Relaxed structures from a DFT study of a Si dangling bond (backed by three C) near the interface of nitrided SiO2 on the polar faces of 4H-SiC

They can include metastable forms and reference structures, such as a clean host or a free molecule. Learned potentials proposed many of the starting structures, and made any amorphous part.

A reaction's end (C83H4N13O62SSi122, net moment 1 μB), relaxed in HSE06:
285
Lattice="11.0972 0 0 -0.4268 11.089 0 -0.4669 -0.38 26.8402" pbc="T T T"
C 7.992 0.705 0.562
C 2.036 2.061 0.727
C 3.293 7.293 0.7
C 0.21 7.944 0.686
C 10.137 2.939 0.817
C 6.341 6.518 0.76
N 5.011 1.378 0.945
C 1.221 5.059 0.882
N 8.377 8.788 0.904
N 5.409 9.568 0.886
N 10.548 10.97 0.914
N 7.1 3.609 0.988
N 4.198 4.285 0.991
N 9.252 5.824 1.022
N 2.454 10.25 0.958
Si 9.735 1.134 1.325
Si 5.03 7.856 1.3
Si 1.996 8.55 1.343
Si 10.05 9.287 1.307
Si 7.107 10.009 1.271
Si 1.582 0.324 1.374
Si 6.685 1.904 1.369
Si 3.765 2.59 1.38
Si 0.772 3.332 1.441
Si 8.78 4.136 1.446
Si 5.847 4.779 1.45
Si 2.951 5.518 1.44
Si 8.05 7.077 1.415
Si 4.143 10.759 1.381
Si -0.157 6.249 1.479
C 9.686 1.134 3.224
C 4.995 7.775 3.209
C 1.994 8.498 3.236
C 10.128 9.239 3.217
C 7.131 10.031 3.195
C 1.581 0.38 3.26
C 6.712 1.858 3.254
C 3.715 2.593 3.271
C 0.75 3.335 3.304
C 8.834 4.089 3.31
C 5.858 4.83 3.312
C 2.885 5.567 3.304
C -0.118 6.289 3.327
C 7.98 7.058 3.287
C 4.144 10.735 3.263
Si 6.278 0.142 3.887
Si 3.289 0.871 3.9
Si 0.302 1.606 3.893
Si 8.409 2.354 3.897
Si 5.429 3.092 3.906
Si 2.456 3.832 3.92
Si 10.55 4.562 3.928
Si 7.559 5.33 3.928
Si 4.585 6.066 3.913
Si 1.593 6.789 3.914
Si 9.691 7.54 3.91
Si 6.7 8.3 3.867
Si 3.71 9.007 3.871
Si 0.723 9.74 3.879
Si 8.84 10.487 3.852
C 6.275 0.14 5.784
C 3.289 0.876 5.79
C 0.3 1.609 5.78
C 8.412 2.352 5.785
C 5.432 3.096 5.791
C 2.448 3.837 5.8
C 10.549 4.571 5.804
C 7.557 5.327 5.804
C 4.58 6.066 5.796
C 1.588 6.794 5.799
C 9.687 7.54 5.793
C 6.694 8.285 5.771
C 3.71 9.006 5.775
C 0.726 9.738 5.774
C 8.836 10.481 5.755
Si 1.58 0.372 6.397
Si 9.689 1.111 6.392
Si 6.706 1.862 6.415
Si 3.727 2.603 6.41
Si 0.736 3.337 6.407
Si 8.832 4.086 6.403
Si 5.851 4.826 6.419
Si 2.876 5.566 6.413
Si -0.128 6.307 6.406
Si 7.978 7.053 6.415
Si 4.994 7.787 6.416
Si 2.007 8.516 6.42
Si 10.117 9.261 6.408
Si 7.128 10.001 6.404
Si 4.14 10.731 6.412
C 1.581 0.368 8.275
C 9.687 1.107 8.268
C 6.704 1.867 8.302
C 3.731 2.607 8.287
C 0.734 3.341 8.286
C 8.824 4.091 8.271
C 5.845 4.825 8.305
C 2.876 5.567 8.289
C -0.135 6.314 8.279
C 7.979 7.049 8.305
C 4.989 7.782 8.305
C 2.002 8.516 8.316
C 10.116 9.265 8.3
C 7.124 9.999 8.296
C 4.137 10.731 8.307
Si -0.12 -0.102 8.929
Si 7.984 0.634 8.927
Si 4.995 1.371 8.933
Si 2.032 2.082 8.88
Si 10.089 2.841 8.857
Si 7.128 3.598 8.928
Si 4.141 4.332 8.942
Si 1.161 5.101 8.882
Si 9.267 5.807 8.919
Si 6.269 6.551 8.936
Si 3.284 7.284 8.949
Si 0.287 8.026 8.944
Si 8.409 8.777 8.931
Si 5.417 9.499 8.94
Si 2.427 10.24 8.948
C 2.041 2.072 10.739
C 10.08 2.84 10.704
C 1.16 5.115 10.741
C -0.115 -0.092 10.834
C 7.984 0.641 10.821
C 4.988 1.373 10.826
C 7.133 3.605 10.82
C 4.142 4.335 10.848
C 9.271 5.802 10.813
C 6.269 6.551 10.827
C 0.27 8.023 10.85
C 8.408 8.786 10.82
C 5.407 9.49 10.839
C 3.272 7.276 10.852
C 2.417 10.235 10.858
Si 0.727 3.341 11.131
Si 9.703 1.15 11.427
Si 6.696 1.882 11.43
Si 8.862 4.071 11.424
Si 7.988 7.051 11.413
Si 7.113 10.005 11.444
Si 1.584 0.4 11.494
Si 3.699 2.607 11.452
Si 5.86 4.83 11.468
Si 2.838 5.548 11.48
Si -0.129 6.282 11.478
Si 4.979 7.757 11.483
Si 1.975 8.5 11.474
Si 10.107 9.285 11.467
Si 4.134 10.734 11.452
C 0.727 3.336 12.854
C 9.719 1.181 13.326
C 6.679 1.899 13.299
C 8.898 4.059 13.341
C 8.004 7.055 13.266
C 7.101 10.023 13.327
C 4.128 10.725 13.341
C 3.68 2.622 13.359
C 5.898 4.843 13.384
C 2.813 5.51 13.415
C -0.138 6.26 13.435
C 4.95 7.728 13.4
C 1.948 8.492 13.356
C 10.094 9.319 13.379
C 1.581 0.424 13.482
Si 6.246 0.175 13.934
Si 0.351 1.849 13.879
Si 8.402 2.372 13.916
Si 2.202 3.744 13.87
Si -0.38 4.39 13.882
Si 7.659 5.341 13.908
Si 9.661 7.586 13.946
Si 6.692 8.267 13.928
Si 3.665 8.996 13.908
Si 8.789 10.568 13.933
Si 3.325 0.899 13.994
Si 5.412 3.14 13.978
Si 4.54 5.967 14.045
Si 1.557 6.742 14.069
Si 0.698 9.752 14.054
C 0.727 3.307 15.167
O 7.957 5.446 15.523
O 3.408 8.988 15.525
O 3.627 0.987 15.618
O 8.394 2.22 15.562
O 8.531 10.767 15.57
N 6.292 0.48 15.667
N 5.353 3.128 15.74
O 4.508 5.671 15.685
N 9.466 7.778 15.669
N 0.69 9.439 15.803
N 1.617 6.812 15.851
Si 7.909 0.794 16.183
S 6.084 8.504 16.155
Si 5.038 1.499 16.276
H 0.711 3.278 16.255
Si 2.081 8.459 16.28
Si 8.982 6.305 16.426
H 7.292 8.892 16.579
Si 4.99 4.507 16.727
O 10.364 5.446 16.68
Si 10.45 8.774 16.689
H 5.435 9.384 17.034
Si 0.606 6.263 17.165
O 6.111 5.172 17.702
O 0.021 7.689 17.708
O 7.883 0.834 17.769
O 3.915 3.936 17.844
O 8.242 6.718 17.776
O 2.564 8.476 17.802
O 9.74 9.676 17.833
O 4.895 1.528 17.895
O 1.157 5.663 18.591
Si 6.902 6.282 18.558
O 0.311 0.622 18.794
Si 3.998 2.591 18.757
O 6.015 7.593 18.872
O 2.517 1.992 18.976
Si 10.025 10.466 19.213
Si 7.632 0.369 19.288
Si 2.467 8.86 19.352
O 6.073 10.29 19.384
O 2.098 10.43 19.425
Si 1.727 0.741 19.575
O 9.031 -0.217 19.789
Si 5.543 8.803 19.829
O 7.481 5.672 19.924
Si 0.694 6.368 20.019
O 3.945 8.752 19.973
O 7.422 1.722 20.141
O 10.16 6.179 20.132
O 1.428 7.835 20.07
O 4.633 2.778 20.224
O -0.37 9.817 20.561
Si 8.838 5.467 20.773
O 8.979 3.846 20.927
O 1.38 0.889 21.163
O 6.14 8.441 21.271
Si 7.931 2.681 21.356
O 1.217 5.665 21.386
Si 5.141 2.601 21.744
Si 0.206 10.686 21.831
O 6.56 3.369 21.896
O 5.456 1.065 22.183
O 8.566 6.135 22.211
O 7.628 10.375 22.173
O 8.634 1.797 22.515
Si 6.615 9.2 22.591
O 10.528 0.029 22.794
O 4.004 3.11 22.756
O 1.28 9.94 22.789
Si 8.971 0.3 23.02
Si 1.307 5.775 22.991
O 5.369 9.844 23.375
O 1.853 4.364 23.52
Si 7.743 6.588 23.503
O 2.344 6.919 23.454
O 7.363 8.144 23.506
Si 5.298 0.267 23.583
O 6.408 5.693 23.681
O -0.082 6.104 23.74
O 3.734 0.233 23.887
Si 3.197 3.657 24.032
Si 2.046 10.369 24.157
O 8.596 0.001 24.581
O 4.59 7.312 24.67
O 6.138 0.931 24.817
O 4.203 4.679 24.775
Si 5.297 5.862 24.831
O 8.655 6.49 24.81
Si 2.998 7.527 24.79
O 2.573 9.06 24.915
O 1.522 0.136 25.133
O 2.651 2.542 25.069
Si 10.149 6.036 25.105
O -0.04 2.153 25.227
O 8.297 2.366 25.363
Si 7.606 0.879 25.534
O 10.016 4.461 25.489
Si 1.438 1.655 25.691
Si 9.755 2.907 25.843
O 2.553 6.723 26.134
O -0.287 7.139 26.132
O 6.106 5.878 26.22
H 0.796 4.682 26.633

A reaction's end (C83H4N13O62SSi122, net moment 1 μB), relaxed in HSE06:
285
Lattice="11.0972 0 0 -0.4268 11.089 0 -0.4669 -0.38 26.8402" pbc="T T T"
C 7.989 0.703 0.558
C 2.033 2.061 0.726
C 3.289 7.293 0.701
C 0.206 7.944 0.688
C 10.133 2.938 0.815
C 6.338 6.519 0.76
N 5.007 1.378 0.944
C 1.216 5.059 0.881
N 8.373 8.788 0.905
N 5.405 9.568 0.887
N 10.545 10.97 0.914
N 7.096 3.609 0.988
N 4.194 4.285 0.991
N 9.248 5.824 1.024
N 2.45 10.25 0.958
Si 9.731 1.134 1.323
Si 5.027 7.856 1.3
Si 1.992 8.551 1.343
Si 10.046 9.287 1.308
Si 7.103 10.009 1.27
Si 1.578 0.324 1.373
Si 6.682 1.903 1.365
Si 3.761 2.59 1.379
Si 0.768 3.332 1.439
Si 8.776 4.136 1.446
Si 5.843 4.779 1.449
Si 2.947 5.518 1.439
Si 8.046 7.077 1.416
Si 4.139 10.759 1.38
Si -0.161 6.25 1.479
C 9.682 1.135 3.224
C 4.991 7.775 3.21
C 1.989 8.498 3.238
C 10.124 9.239 3.218
C 7.127 10.031 3.195
C 1.576 0.38 3.259
C 6.709 1.858 3.253
C 3.711 2.593 3.271
C 0.745 3.335 3.303
C 8.83 4.089 3.31
C 5.854 4.831 3.312
C 2.881 5.567 3.304
C -0.122 6.289 3.328
C 7.976 7.059 3.288
C 4.14 10.735 3.262
Si 6.274 0.142 3.886
Si 3.284 0.871 3.899
Si 0.298 1.606 3.891
Si 8.405 2.354 3.896
Si 5.425 3.092 3.905
Si 2.452 3.831 3.919
Si 10.545 4.562 3.928
Si 7.555 5.331 3.928
Si 4.581 6.066 3.912
Si 1.588 6.789 3.914
Si 9.687 7.54 3.911
Si 6.696 8.3 3.867
Si 3.706 9.007 3.871
Si 0.719 9.74 3.879
Si 8.836 10.488 3.851
C 6.271 0.14 5.784
C 3.285 0.876 5.79
C 0.296 1.609 5.78
C 8.408 2.353 5.786
C 5.428 3.096 5.791
C 2.443 3.837 5.799
C 10.544 4.571 5.804
C 7.553 5.327 5.805
C 4.576 6.066 5.796
C 1.583 6.793 5.801
C 9.683 7.54 5.794
C 6.69 8.286 5.772
C 3.705 9.006 5.776
C 0.722 9.738 5.774
C 8.831 10.482 5.755
Si 1.576 0.372 6.396
Si 9.685 1.111 6.391
Si 6.702 1.862 6.414
Si 3.723 2.603 6.409
Si 0.732 3.337 6.406
Si 8.828 4.087 6.404
Si 5.847 4.827 6.419
Si 2.871 5.566 6.413
Si -0.134 6.307 6.408
Si 7.973 7.053 6.416
Si 4.989 7.787 6.416
Si 2.002 8.516 6.42
Si 10.112 9.261 6.409
Si 7.124 10.001 6.404
Si 4.136 10.732 6.41
C 1.577 0.368 8.275
C 9.683 1.107 8.268
C 6.699 1.867 8.301
C 3.727 2.608 8.286
C 0.73 3.34 8.286
C 8.82 4.094 8.275
C 5.84 4.826 8.306
C 2.871 5.566 8.289
C -0.141 6.313 8.282
C 7.973 7.05 8.307
C 4.985 7.782 8.306
C 1.997 8.516 8.315
C 10.111 9.265 8.301
C 7.12 9.999 8.297
C 4.132 10.731 8.306
Si -0.124 -0.101 8.929
Si 7.979 0.635 8.925
Si 4.99 1.371 8.932
Si 2.029 2.082 8.88
Si 10.085 2.842 8.856
Si 7.123 3.598 8.928
Si 4.137 4.332 8.942
Si 1.156 5.101 8.881
Si 9.259 5.81 8.926
Si 6.265 6.551 8.937
Si 3.278 7.283 8.946
Si 0.282 8.026 8.944
Si 8.404 8.777 8.933
Si 5.412 9.5 8.938
Si 2.422 10.24 8.948
C 2.038 2.071 10.739
C 10.076 2.841 10.703
C 1.154 5.114 10.74
C -0.118 -0.092 10.834
C 7.98 0.642 10.819
C 4.984 1.373 10.825
C 7.129 3.605 10.82
C 4.138 4.335 10.849
C 9.26 5.809 10.828
C 6.265 6.551 10.831
C 3.264 7.275 10.848
C 0.265 8.023 10.85
C 8.404 8.785 10.826
C 5.403 9.49 10.836
C 2.414 10.234 10.857
Si 0.723 3.339 11.13
Si 9.7 1.151 11.425
Si 6.692 1.882 11.43
Si 8.857 4.069 11.425
Si 7.978 7.055 11.431
Si 7.111 10.01 11.438
Si 1.581 0.4 11.496
Si 3.696 2.606 11.453
Si 5.857 4.829 11.472
Si 2.832 5.546 11.479
Si -0.131 6.282 11.48
Si 4.968 7.755 11.473
Si 1.969 8.5 11.473
Si 10.106 9.285 11.47
Si 4.131 10.734 11.452
C 0.724 3.333 12.853
C 9.717 1.181 13.322
C 6.676 1.897 13.297
C 8.895 4.057 13.336
C 7.98 7.071 13.304
C 7.101 10.023 13.321
C 4.127 10.721 13.341
C 3.677 2.62 13.36
C 5.897 4.84 13.387
C 2.809 5.507 13.412
C -0.141 6.257 13.432
C 4.941 7.724 13.385
C 1.946 8.49 13.354
C 10.095 9.317 13.382
C 1.581 0.422 13.485
Si 6.245 0.175 13.935
Si 0.35 1.846 13.878
Si 8.399 2.369 13.914
Si 2.199 3.741 13.87
Si -0.383 4.386 13.881
Si 7.658 5.335 13.92
Si 6.663 8.284 13.928
Si 3.66 8.993 13.906
Si 8.792 10.568 13.929
Si 3.325 0.897 13.998
Si 5.41 3.137 13.981
Si 4.534 5.962 14.043
Si 9.665 7.585 13.954
Si 1.555 6.739 14.071
Si 0.701 9.748 14.06
C 0.725 3.302 15.165
O 7.999 5.41 15.526
O 3.425 8.966 15.519
O 3.634 0.985 15.621
O 8.395 2.213 15.557
O 8.541 10.765 15.566
N 6.298 0.467 15.666
N 5.359 3.124 15.741
O 4.505 5.665 15.681
N 9.51 7.751 15.674
N 0.707 9.431 15.808
N 1.628 6.804 15.85
S 6.309 8.308 16.01
Si 7.913 0.785 16.182
Si 5.048 1.491 16.282
H 0.708 3.273 16.252
Si 2.1 8.448 16.28
Si 9.016 6.277 16.43
H 7.48 8.848 16.363
Si 4.999 4.508 16.727
O 10.401 5.423 16.68
Si -0.624 8.758 16.697
Si 0.629 6.253 17.174
H 4.66 9.927 17.41
O 6.121 5.18 17.696
O 0.036 7.674 17.72
O 7.896 0.845 17.765
O 3.922 3.944 17.844
O 8.3 6.67 17.794
O 2.559 8.452 17.806
O 9.744 9.661 17.83
O 4.916 1.543 17.899
Si 6.923 6.295 18.541
O 1.174 5.656 18.603
O 0.351 0.596 18.768
Si 4.011 2.6 18.76
O 6.06 7.638 18.795
O 2.538 1.984 18.977
Si 10.044 10.462 19.202
Si 7.654 0.388 19.288
Si 2.494 8.847 19.355
O 6.103 10.311 19.404
O 2.135 10.42 19.437
Si 1.754 0.727 19.569
O 9.064 -0.18 19.782
Si 5.574 8.811 19.791
O 7.467 5.708 19.936
Si 0.703 6.37 20.025
O 3.978 8.729 19.96
O 7.434 1.742 20.136
O 10.166 6.192 20.135
O 1.452 7.829 20.082
O 4.642 2.802 20.226
O -0.359 9.808 20.551
Si 8.835 5.489 20.77
O 8.976 3.867 20.92
O 1.387 0.881 21.152
O 6.183 8.426 21.227
Si 7.938 2.696 21.356
O 1.215 5.66 21.393
Si 5.146 2.613 21.746
Si 0.211 10.68 21.821
O 6.567 3.377 21.905
O 5.455 1.075 22.173
O 8.572 6.146 22.215
O 7.627 10.386 22.158
O 8.645 1.807 22.51
Si 6.619 9.199 22.553
O 10.53 0.028 22.779
O 4.007 3.118 22.758
O 1.279 9.936 22.787
Si 8.975 0.304 23.008
Si 1.306 5.775 22.997
O 5.354 9.834 23.317
O 1.853 4.366 23.53
Si 7.742 6.602 23.501
O 2.343 6.919 23.457
O 7.358 8.156 23.494
Si 5.297 0.257 23.56
O 6.408 5.704 23.681
O -0.083 6.104 23.746
O 3.735 0.229 23.878
Si 3.2 3.661 24.036
Si 2.046 10.369 24.153
O 8.607 0.001 24.571
O 4.588 7.318 24.679
O 6.143 0.902 24.802
O 4.206 4.683 24.78
Si 5.298 5.867 24.832
O 8.652 6.508 24.811
Si 2.995 7.53 24.793
O 2.57 9.062 24.918
O 1.522 0.141 25.127
O 2.655 2.543 25.072
Si 10.142 6.04 25.106
O -0.041 2.161 25.226
O 8.292 2.36 25.361
Si 7.608 0.869 25.523
O 9.999 4.464 25.488
Si 1.437 1.657 25.688
Si 9.749 2.907 25.839
O 2.548 6.725 26.136
O -0.29 7.138 26.136
O 6.109 5.881 26.221
H 0.79 4.683 26.632
